Computed values

* orthorhombic Y3ZnSn2 (Pnma, #62): r²SCAN 5p-projected electron count per Sn site in the occupied bands 3.4, mean energy of the filled tin 5p states measured from the Fermi level -2.33 eV
* orthorhombic RbLaF4 (Pnma, #62): r²SCAN 2p-projected electron count per F site in the occupied bands 5.6, occupied F 2p band centre relative to the VBM -1.01 eV
* monoclinic Ag6Ga5 (C2/m, #12): r²SCAN 4d-projected electron count per Ag site in the occupied bands 9.8, mean energy of the filled silver 4d states measured from the Fermi level -5.27 eV, 4s-projected electron count per Ga site in the occupied bands 1.3, mean energy of the filled gallium 4s states measured from the Fermi level -6.15 eV, 4p-projected electron count per Ga site in the occupied bands 2.2, mean energy of the filled gallium 4p states measured from the Fermi level -3.86 eV
* tetragonal Cs2Cd2AsP (P4mm, #99): r²SCAN+rVV10 5p-projected electron count per Cs site in the occupied bands 5.9, occupied Cs 5p band centre relative to the VBM -9.74 eV, 4d-projected electron count per Cd site in the occupied bands 10, occupied Cd 4d band centre relative to the VBM -8.66 eV, 4s-projected electron count per As site in the occupied bands 1.8, occupied As 4s band centre relative to the VBM -10.13 eV